Computed values

Cd1 Si1 [Cmcm, #63] was studied in PET-OMat-S (machine-learned potential), where its formation energy per atom equals 0.26 eV atom⁻¹.
Within DFT (PBEsol), In4PAs2Sb [I-4] is found to have a formation energy per atom of -0.15 eV atom⁻¹.
In4AlAs5 [I-4m2] was studied in MACE-MPA-0+D3(BJ) (machine-learned potential), where its formation energy per atom equals -0.22 eV atom⁻¹.
Within MS2, CaAu2AlS4 [I-42m] (remark: doubtful: it includes the strain energy of another functional's geometry) is found to have a formation energy per atom of -0.83 eV atom⁻¹.
Within BEEF-vdW, S5 Se1 Sn2 Zr1 [P3m1, #156] (remark: doubtful: it relaxed to a cell whose proportions differ from the given one's by over 8%) is found to have a formation energy per atom of -0.79 eV atom⁻¹.
SrZrPt2Zn2 [P-3m1] was studied in r2SCAN+SOC, where its formation energy per atom equals -0.79 eV atom⁻¹.
Al3SeS [P2/m] was studied in DFT (PBEsol), where its formation energy per atom equals -0.38 eV atom⁻¹.
Within MS-PBEl, Ba1 Cu1 Li1 O4 Sr1 [Pmmm, #47] is found to have a formation energy per atom of -1.86 eV atom⁻¹.
cubic perovskite BaNbO<sub>3</sub> [Pm-3m, #221] was studied in DFT (PBEsol), where its formation energy per atom equals -3.01 eV atom⁻¹.
Within AM05+SOC, HfZnAl2 [I4/mmm] (remark: doubtful: it includes the strain energy of another functional's geometry) is found to have a formation energy per atom of -0.23 eV atom⁻¹.
Within DFT (PBEsol), Ag3 Cu1 Y1 Zn2 [Fmm2, #42] is found to have a formation energy per atom of -0.20 eV atom⁻¹.
Within rVV10, Br1 C2 N1 O1 [P-1, #2] is found to have a formation energy per atom of -0.11 eV atom⁻¹.
Within DFT (PBEsol), K6 O1 Te2 [Fm-3m, #225] is found to have a formation energy per atom of -1.03 eV atom⁻¹.
Within optB86b-vdW, Ag1 Ba1 S1 Te2 Y1 [Cmcm, #63] (remark: doubtful: it includes the strain energy of another functional's geometry) is found to have a formation energy per atom of -1.47 eV atom⁻¹.
F1 La1 S1 [P-6m2, #187] was studied in RPA@r2SCAN, where its formation energy per atom equals -3.31 eV atom⁻¹.
N8 Ta3 W5 [C2/m, #12] was studied in MACE-MPA-0 (machine-learned potential), where its formation energy per atom equals -0.50 eV atom⁻¹.